We ran BEEF-vdW on Pb substituting for Sn in TaSn2 (P3212) (1 in 18) and found that its density of states N(E) averaged over approximately EF ± 0.4 eV is 0.437 states/eV per atom.
We ran HISS on V(Au) (q = 0) in Nb6NiAu (Pm-3, No. 200) (calculated in a cell of 32 atoms) and found that its density of states N(E) averaged over approximately EF ± 0.4 eV is 0.839 states/eV per atom.
We ran HSE06 on YCuBi2(100) surface (P4/nmm, No. 129) (4.5 Å slab) and found that its calculated VBM–CBM gap is 0.28 eV.
When Va(Mo) (q = 0) in V6MoFe (Pm-3, No. 200) (calculated in a cell of 32 atoms) is calculated with LDA, the density of states N(E) averaged over approximately EF ± 0.4 eV is 1.184 states/eV per atom.